Calculations on Sn2VMo2Te10 [P-3m1] with TM yield a magnetic moment of 0.11 μB per atom.
With r²SCAN, we obtain for rhombohedral YNi$_{2}$TaO$_{6}$ [R3] (at the lattice parameters of ScNi$_{2}$TaO$_{6}$) a magnetic moment of 0.00 μB per atom.
With N12, we obtain for monoclinic K$_{2}$Li$_{2}$MoO$_{4}$ [C2/m] a magnetic moment of 0.22 μB per atom.
Calculations on TaIrCoZn [F-43m] with DFT-LDA yield a magnetic moment of 0.15 μB per atom.
Calculations on tetragonal TiVAl [I4mm] with TM yield a magnetic moment of 0.36 μB per atom.
Calculations on C10H12Br2CuN4O2 [P-1] with HSE06+D3(BJ) yield a magnetic moment of 0.03 μB per atom.
With BEEF-vdW, we obtain for RuCo4 [I4/m] a magnetic moment of 0.89 μB per atom.
With r²SCAN, we obtain for hexagonal UPt$_{2}$Sn [P6$_{3}$/mmc] a magnetic moment of 0.48 μB per atom.
With GGA-PBEsol, we obtain for trigonal Co$_{2}$NiCu$_{3}$ [P3m1] a magnetic moment of 0.60 μB per atom.
With r²SCAN, we obtain for triclinic MnZn$_{2}$WO$_{6}$ [P1] (up-up-down magnetic order) a magnetic moment of 0.17 μB per atom.
With r2SCAN+rVV10, we obtain for triclinic FePt$_{3}$Ni$_{2}$ [P1] (Cm ordering) a magnetic moment of 0.99 μB per atom.
Calculations on tetragonal Pt$_{3}$Ni [P4/mmm] (under uniaxial strain of +1.6% in the [001] direction, other dimensions fixed) with r²SCAN yield a magnetic moment of 0.50 μB per atom.
Calculations on trigonal RaMnTeO$_{6}$ [P312] (at p = 4 GPa) with SCAN yield a magnetic moment of 0.33 μB per atom.
Calculations on tetragonal Cs$_{2}$CrF$_{4}$ [I4/mmm] with GGA-PBEsol (remark: not the ground state) yield a magnetic moment of 0.00 μB per atom.
Calculations on hexagonal Mo$_{3}$VS$_{8}$ [P-6m2] with vdW-DF2 yield a magnetic moment of 0.08 μB per atom.
Calculations on FeCoB2 [Amm2] with GGA-PBEsol yield a magnetic moment of 0.16 μB per atom.